formula  case  method  remark  Arrhenius activation energy of molecular desorption at 250 °C [eV]  log10(ν_des / s⁻¹) for desorption of the intact molecule at 250 °C  log10 of the rate constant for non-dissociative desorption in s⁻¹ at 150 °C  log10 of the rate constant for non-dissociative desorption in s⁻¹ at 250 °C
amorphous Si3N4 with 4.3 NH2 and 4.3 NH per nm²  tetrakis(dimethylamido)hafnium adsorbed on a full inhibitor layer of dichlorodimethylsilane (bound by SiMe2Cl2 + H* → SiC2H6Cl* + HCl; 2.6 per nm²), 1.16 nm² cell  transition-state theory on r2SCAN+rVV10  not checked against measurements; one patch of a glass that a learned potential made; the slab has a lower form; with estimated vibrations  0.65  19.1  11.3  12.8